## ordered GeTe$_{0.25}$Se$_{0.75}$ (space group Pmn2$_{1}$, no. 31), (100) surface
HSE06, as a correction to r2SCAN+rVV10 results
E$_{vac}$ − E$_{VBM}$ (HSE06): 4.61 eV
EA (HSE06): 3.73 eV

## KLiTe (space group P4/nmm), (001) surface
HSE06, as a correction to r2SCAN+rVV10 results
E$_{vac}$ − E$_{VBM}$ (HSE06): 3.42 eV
E$_{vac}$ − E$_{CBM}$ (HSE06, most stable face): -0.25 eV

## KAlTe$_{2}$ (space group C2/c, no. 15), (11$\bar{2}$) surface
HSE06, as a correction to r2SCAN+rVV10 results
remark: about 0.6 eV more on a face of like energy; a learned potential puts a cut that couldn't be used 0.11 J/m² lower
E$_{vac}$ − E$_{VBM}$ (HSE06): 4.52 eV
E$_{vac}$ − E$_{CBM}$ (HSE06, most stable face): 1.67 eV

## AgAlTe2 (space group I-42d), (110) surface
HSE06, as a correction to r2SCAN+rVV10 results
E$_{vac}$ − E$_{VBM}$ (HSE06): 5.64 eV
EA (HSE06): 3.33 eV

## FeNbO$_{4}$ (space group C2/m, no. 12), (001) surface
HSE06, as a correction to r2SCAN+rVV10 results
E$_{vac}$ − E$_{VBM}$ (HSE06): 7.67 eV
E$_{vac}$ − E$_{CBM}$ (HSE06, most stable face): 4.01 eV

## LiSi$_{2}$N$_{3}$ (space group Cmc2$_{1}$, no. 36), (110) surface
HSE06, as a correction to r2SCAN results
E$_{vac}$ − E$_{VBM}$ (HSE06): 6.32 eV
EA (HSE06): -0.19 eV

## Al$_{2}$TeO$_{6}$ (space group P4$_{2}$/mnm, no. 136), (101) surface
HSE06, as a correction to r2SCAN+U+rVV10 results
remark: about 1.1 eV more on a face of like energy
E$_{vac}$ − E$_{VBM}$ (HSE06): 8.22 eV
E$_{vac}$ − E$_{CBM}$ (HSE06, most stable face): 3.93 eV

## NdCuO2 (space group R-3m), (11-20) surface
HSE06, as a correction to r2SCAN results
remark: 4f levels left out
E$_{vac}$ − E$_{VBM}$ (HSE06): 4.85 eV
EA (HSE06): 1.07 eV

## Pb3SnTe4 (space group R-3m), (01-18) surface
HSE06, as a correction to r2SCAN+rVV10 results
E$_{vac}$ − E$_{VBM}$ (HSE06): 4.32 eV
E$_{vac}$ − E$_{CBM}$ (HSE06, most stable face): 3.57 eV

## La$_{2}$Sn$_{2}$O$_{7}$ (space group Fd$\bar{3}$m, no. 227), (110) surface
HSE06, as a correction to r2SCAN+rVV10 results
E$_{vac}$ − E$_{VBM}$ (HSE06): 6.66 eV
EA (HSE06): 2.19 eV

## AgCdGaTe$_{3}$ (space group I$\bar{4}$2d, no. 122), (110) surface, against: water
HSE06, as a correction to r2SCAN+rVV10 results
E$_{vac}$ − E$_{VBM}$ (HSE06): 5.45 eV
EA (HSE06): 4.12 eV

## RbGdW$_{2}$O$_{8}$ (space group C2/c, no. 15), (010) surface, atoms: as cut
HSE06, as a correction to r2SCAN+U+rVV10 results
E$_{vac}$ − E$_{VBM}$ (HSE06): 3.94 eV
EA (HSE06): -1.15 eV

## RbTaSBr$_{4}$ (space group C2, no. 5), (100) surface
HSE06, as a correction to r2SCAN+rVV10 results
E$_{vac}$ − E$_{VBM}$ (HSE06): 7.39 eV
EA (HSE06): 4.52 eV

## AcH$_{3}$ (space group Fm$\bar{3}$m, no. 225), (111) surface, against: InP
HSE06, as a correction to r2SCAN+rVV10 results
E$_{vac}$ − E$_{VBM}$ (HSE06): 3.26 eV
EA (HSE06): 2.01 eV

## SnO (space group Cmce), (001) surface
HSE06, as a correction to r2SCAN+rVV10 results
E$_{vac}$ − E$_{VBM}$ (HSE06): 5.37 eV
E$_{vac}$ − E$_{CBM}$ (HSE06, most stable face): 3.33 eV
observed: SnO (P4/nmm): ionisation energy = 4.65 eV (film, p-type, measured in air, photoelectron spectroscopy in air), electron affinity = 3.8 eV (printed film about 4 nm thick, UPS)

## PtGeSe (space group Pca2$_{1}$, no. 29), (010) surface
HSE06, as a correction to r2SCAN+rVV10 results
E$_{vac}$ − E$_{VBM}$ (HSE06): 5.88 eV
E$_{vac}$ − E$_{CBM}$ (HSE06, most stable face): 4.79 eV

## ordered Hg$_{0.25}$Cd$_{0.75}$Se (space group P$\bar{4}$3m, no. 215), (110) surface
HSE06, as a correction to r2SCAN+rVV10 results
E$_{vac}$ − E$_{VBM}$ (HSE06): 6.14 eV
EA (HSE06): 5.08 eV

## orthorhombic ZnSnN2 (space group Pna21), (010) surface
HSE06, as a correction to r2SCAN+rVV10 results
E$_{vac}$ − E$_{VBM}$ (HSE06): 6.10 eV
EA (HSE06): 4.74 eV

## Cu$_{2}$CdSiTeSe$_{3}$ (space group Cm, no. 8), (001) surface
HSE06, as a correction to r2SCAN+rVV10 results
remark: from the mean of two faces 0.3 eV apart
E$_{vac}$ − E$_{VBM}$ (HSE06): 5.20 eV
E$_{vac}$ − E$_{CBM}$ (HSE06, most stable face): 3.78 eV

## ZrSi$_{2}$O$_{6}$ (space group C2/c, no. 15), (100) surface, against: InP
HSE06, as a correction to r2SCAN results
E$_{vac}$ − E$_{VBM}$ (HSE06): 9.64 eV
EA (HSE06): 2.85 eV

## Sr2SiS4 (space group P21/m), (10-1) surface
HSE06, as a correction to r2SCAN results
remark: about 0.7 eV more on a face of like energy
E$_{vac}$ − E$_{VBM}$ (HSE06): 5.06 eV
EA (HSE06): 1.09 eV

## ZnGa$_{2}$GeN$_{4}$ (space group Pmn2$_{1}$, no. 31), (110) surface, against: water
HSE06, as a correction to r2SCAN+rVV10 results
E$_{vac}$ − E$_{VBM}$ (HSE06): 6.48 eV
EA (HSE06): 3.25 eV

## NaScTiO4 (space group Pmc21), (010) surface
HSE06, as a correction to r2SCAN+rVV10 results
remark: the crystal distorts in a learned potential
E$_{vac}$ − E$_{VBM}$ (HSE06): 7.75 eV
EA (HSE06): 3.48 eV

## Ag$_{3}$SbTe$_{2}$S$_{2}$ (space group C2, no. 5), (100) surface
HSE06, as a correction to r2SCAN+rVV10 results
E$_{vac}$ − E$_{VBM}$ (HSE06): 5.52 eV
EA (HSE06): 4.55 eV